Simulation summary

r2SCAN+rVV10 run on α-cristobalite SiO2(101) slab with single (Q3) silanols at a coverage of 4.9 nm⁻², surface O atom (bonded to H and Si, and to Hf of the adsorbate; donating an H bond to O; 0.1 Å above the adsorbate-free surface's top heavy atom) beside the adsorbed product of the step O-Hf(NEtMe)3* + O → O-HfO(NEtMe)2* + NEtMe (earlier: Hf(NEtMe)4 binds at O-H and loses NEtMe as HNEtMe), coverage 0.61 per nm² (remark: the product may have lower forms) finished: bond length O-H = 1.00 Å, bond length O-Si = 1.65 Å, bond length O-Hf (to the adsorbate) = 2.43 Å, hydrogen-bond length from H to its acceptor (donated to O) = 1.73 Å